formula & space group & system & method & remark & result & experiment \\
\hline
KBa$_2$BiO & P2/m, #10 & - & DFT (r2SCAN) & - & lattice constant a 5.328 Å; lattice constant b 5.438 Å; lattice constant c 5.436 Å & - \\
ZrPt$_5$Zn$_4$ & P4/mmm, #123 & - & r2SCAN+SOC & - & density of states within about 0.2 eV of the Fermi level 0.343 states/eV per atom & - \\
Cu$_2$ZnSiSe$_2$Te$_2$ & C2, #5 & Si-site Sb (Sb$_{\mathrm{Si}}$), substituted fraction x = 1/4 & hybrid DFT (HSE06) & - & calculated widest gap near the Fermi level 0.452 eV; calculated gap between filled and empty levels 0.000 eV & - \\
V$_{10}$CuAu & C2/m, #12 & - & DFT (r2SCAN) & - & bulk modulus 193 GPa & - \\
LiCu2SbSe4 & I-42m & Sn substituting for Sb, 1 in 4 & r2SCAN+SOC & doubtful: it includes the strain energy of another functional's geometry & substitution energy -0.80 eV & - \\
Ca$_3$Cu$_2$ & P4/mbm, #127 & Ca-site Sc (Sc$_{\mathrm{Ca}}$) (6-fold site), substituted fraction x = 1/18 & hybrid DFT (HSE06) & - & substitution energy 0.33 eV & - \\
silver indium telluride (AgInTe$_2$) & Pna2$_1$, #33 & (010) slab, film thickness 4.5 Å & N12-SX & - & calculated smallest direct gap 2.482 eV & bulk AgInTe2 (I-42d): smallest direct gap 1.12 eV (300 K, absorption) \\
ordered Ba$_{0.5}$Sr$_{0.5}$Ge & Pmc2$_1$, #26 & - & DFT (r2SCAN) & - & lattice constant a 4.231 Å; lattice constant b 6.325 Å; lattice constant c 9.197 Å & - \\